Within PBE+D3(BJ), AlBNP (Pmm2) is found to have a V/N of 12.1 Å³ per atom.
HfSe<sub>8</sub>Zr<sub>3</sub> (Amm2) was studied in PBE, where its V/N equals 24.2 Å³ per atom.
Within r2SCAN, GeS<sub>4</sub>Sn (Cmmm) (remark: doubtful: it includes the strain energy of another functional's geometry) is found to have a ΔE<sub>f</sub> of -0.16 eV atom⁻¹.
Within revTPSS, LaH2F (P4/mmm) is found to have a reciprocal of the direction-averaged inverse hole effective mass of 0.714 m₀.
C<sub>2</sub>GeSn<sub>3</sub> (P3m1) (under 4 GPa pressure) was studied in PBEsol, where its cell length a equals 3.463 angstrom, its cell length c equals 21.24 angstrom, its density ρ equals 6.815 g/cm^3, its nearest-neighbor distance averaged over all atoms equals 2.299 angstrom, its minimum first-shell coordination distance d<sub>min</sub> of Sn equals 2.133 angstrom and its d<sub>max</sub> from Sn to its first coordination shell equals 3.463 angstrom.
Al<sub>2</sub>As<sub>2</sub>In<sub>2</sub>PSb (Pm) (-1% isotropic strain within the (100) plane) was studied in PBE, where its energy relative to the unstrained structure equals 1.465 meV per atom and its average in-plane stress (tensile positive) equals -0.864 GPa.
AlAs<sub>3</sub>GaIn (Imm2) was studied in PBEsol+D3(BJ), where its theoretical band gap equals 0.47 eV.
RhCo (R-3m) was studied in PET-OMat-S (machine-learned potential), where its ΔE<sub>f</sub> equals 0.07 eV atom⁻¹.
In experiments on unstrained GeS (orthorhombic, Pnma), the band gap is 1.74 eV (4.2 K). orthorhombic GeS (Pnma) (-2% uniaxial strain along [001]) was studied in HSE06@PBE (remark: doubtful: the k-points may have missed a band edge, or a crossing of bands), where its theoretical band gap equals 1.52 eV.
Within SCAN, AlN<sub>2</sub>O<sub>8</sub>Sc (C2) (remark: doubtful) is found to have a CBM effective mass of 3.89 m₀.
Within MACE-MPA-0 (machine-learned potential), In<sub>2</sub>Ru (Fddd) is found to have a VRH shear modulus G of 37.04 GPa, a polycrystalline Young's modulus (Hill) of 100.1 GPa, a Hill-averaged Poisson ratio of 0.351, a longitudinal wave speed c<sub>L</sub> in a polycrystal of 4.056 km/s, a transverse acoustic velocity v<sub>T</sub> in polycrystalline form of 1.943 km/s and an elastic Debye temperature θ<sub>D</sub> of 245.2 K.
InNbO<sub>4</sub> (P-4m2) was studied in GW (G0W0@PBE), where its theoretical direct band gap equals 3.385 eV.
Within PBEsol, GeHf<sub>2</sub>Nb<sub>2</sub>Si<sub>3</sub> (Pm) is found to have a mean density of states in a window of roughly ±0.2 eV centred on E<sub>F</sub> of 0.500 states/eV per atom.
PbSSnTe (R3m) was studied in PBE, where its theoretical band gap equals 0.17 eV.
AlInN<sub>2</sub> (P3m1) (biaxially strained by +1.5% in the (0001) plane, cell otherwise fixed) was studied in LDA (remark: doubtful), where its static relative permittivity equals 10.9.
Within HSE06@PBE, GeCO4 (Cc) is found to have a theoretical band gap of 5.45 eV.